Computed values

r2SCAN+rVV10 gives Tl2MgNpSe4 (P2/m, no. 10) a largest spin moment within a sphere of 3.07 μB.